| formula | symmetry | theory | result |
|---|---|---|---|
| orthorhombic MnRhPdPt | Pmmm, No. 47 | r²SCAN | mean Bader basin volume (Mn) 10.0 Å³; mean Bader basin volume (Rh) 15.3 Å³; mean Bader basin volume (Pd) 14.9 Å³; mean Bader basin volume (Pt) 17.7 Å³ |
| DyPtSi | Pnma | r²SCAN | mean Bader basin volume (Dy) 15.4 Å³; mean Bader basin volume (Pt) 24.4 Å³; mean Bader basin volume (Si) 15.7 Å³ |
| HfTiCu2 | Pmmn | r²SCAN | mean Bader basin volume (Hf) 15.1 Å³; mean Bader basin volume (Ti) 11.8 Å³; mean Bader basin volume (Cu) 17.6 Å³ |
| triclinic C₂₀H₂₂CuN₄O₈ | P1̄, No. 2 | r2SCAN+rVV10 | mean Bader basin volume (N) 13.0 Å³; mean Bader basin volume (H) 4.2 Å³; mean Bader basin volume (Cu) 9.8 Å³; mean Bader basin volume (C) 9.2 Å³; mean Bader basin volume (O) 16.7 Å³ |
| K3Sc3US8 | R-3m | r2SCAN+rVV10 | mean Bader basin volume (K) 21.0 Å³; mean Bader basin volume (Sc) 10.3 Å³; mean Bader basin volume (U) 19.1 Å³; mean Bader basin volume (S) 31.8 Å³ |
| monoclinic Ba₄Ag₃Au | Pm, No. 6 | r²SCAN | mean Bader basin volume (Ba) 33.0 Å³; mean Bader basin volume (Ag) 37.3 Å³; mean Bader basin volume (Au) 39.3 Å³ |
| L21 PrAg₂In | - | r²SCAN | mean Bader basin volume (Pr) 20.4 Å³; mean Bader basin volume (Ag) 23.0 Å³; mean Bader basin volume (In) 24.0 Å³ |
| orthorhombic RhPtSn₂ | Pmc2₁, No. 26 | r²SCAN | mean Bader basin volume (Rh) 19.0 Å³; mean Bader basin volume (Pt) 22.0 Å³; mean Bader basin volume (Sn) 17.9 Å³ |
| monoclinic Pd₅Bi₂ | C2/m, No. 12 | r²SCAN | mean Bader basin volume (Pd) 17.1 Å³; mean Bader basin volume (Bi) 20.5 Å³ |
| orthorhombic Ba₄In₃Ge | Pmm2, No. 25 | r²SCAN | mean Bader basin volume (Ba) 34.0 Å³; mean Bader basin volume (In) 46.0 Å³; mean Bader basin volume (Ge) 42.9 Å³ |
| Ca4PdPt | C2/c | r²SCAN | mean Bader basin volume (Ca) 17.9 Å³; mean Bader basin volume (Pd) 41.4 Å³; mean Bader basin volume (Pt) 55.1 Å³ |
| monoclinic NaPbVO₅ | C2/c, No. 15 | r²SCAN | mean Bader basin volume (Na) 9.2 Å³; mean Bader basin volume (Pb) 13.7 Å³; mean Bader basin volume (V) 7.5 Å³; mean Bader basin volume (O) 16.3 Å³ |
| orthorhombic LaY₂RhAl₃Si₂ | Amm2, No. 38 | r²SCAN | mean Bader basin volume (La) 21.5 Å³; mean Bader basin volume (Y) 15.8 Å³; mean Bader basin volume (Rh) 31.4 Å³; mean Bader basin volume (Al) 12.9 Å³; mean Bader basin volume (Si) 29.7 Å³ |
| rhombohedral Tl₃Ce₃US₈ | R3̄m, No. 166 | r2SCAN+rVV10 | mean Bader basin volume (Tl) 32.0 Å³; mean Bader basin volume (Ce) 20.6 Å³; mean Bader basin volume (U) 19.7 Å³; mean Bader basin volume (S) 31.8 Å³ |
| monoclinic Cs₂Cd₂Te₂Se | C2/m, No. 12 | r2SCAN+rVV10 | mean Bader basin volume (Cs) 40.5 Å³; mean Bader basin volume (Cd) 23.1 Å³; mean Bader basin volume (Te) 49.9 Å³; mean Bader basin volume (Se) 38.4 Å³ |
| hexagonal BaCo₂In₉ | P6/mmm, No. 191 | r²SCAN | mean Bader basin volume (Ba) 30.8 Å³; mean Bader basin volume (Co) 15.4 Å³; mean Bader basin volume (In) 24.5 Å³ |
| hexagonal V₃Zn₃Al | P6₃/m, No. 176 | r²SCAN | mean Bader basin volume (V) 13.2 Å³; mean Bader basin volume (Zn) 15.0 Å³; mean Bader basin volume (Al) 13.7 Å³ |
| orthorhombic CrRh₆Ga₅ | Cmmm, No. 65 | r²SCAN | mean Bader basin volume (Cr) 9.9 Å³; mean Bader basin volume (Rh) 16.4 Å³; mean Bader basin volume (Ga) 10.9 Å³ |
| triclinic C₂₄H₃₆N₂NiO₈ | P1, No. 1 | r2SCAN+rVV10 | mean Bader basin volume (N) 8.5 Å³; mean Bader basin volume (H) 5.6 Å³; mean Bader basin volume (Ni) 9.1 Å³; mean Bader basin volume (C) 9.2 Å³; mean Bader basin volume (O) 16.4 Å³ |
| orthorhombic Sr₂AuSn₆ | Amm2, No. 38 | r²SCAN | mean Bader basin volume (Sr) 20.5 Å³; mean Bader basin volume (Au) 28.4 Å³; mean Bader basin volume (Sn) 32.4 Å³ |
| rhombohedral CeU₄CN₄ | R3̄m, No. 166 | r²SCAN | mean Bader basin volume (Ce) 18.3 Å³; mean Bader basin volume (U) 17.9 Å³; mean Bader basin volume (C) 13.3 Å³; mean Bader basin volume (N) 12.3 Å³ |
| Rb2Th2Se5 | Cmce | r2SCAN+rVV10 | mean Bader basin volume (Rb) 28.6 Å³; mean Bader basin volume (Th) 21.4 Å³; mean Bader basin volume (Se) 34.9 Å³ |
| La6SiSe3S2 | C2/m | r2SCAN+rVV10 | mean Bader basin volume (La) 23.3 Å³; mean Bader basin volume (Si) 34.0 Å³; mean Bader basin volume (Se) 33.2 Å³; mean Bader basin volume (S) 29.0 Å³ |
| SrSb | P-62m | r2SCAN+rVV10 | mean Bader basin volume (Sr) 22.1 Å³; mean Bader basin volume (Sb) 52.0 Å³ |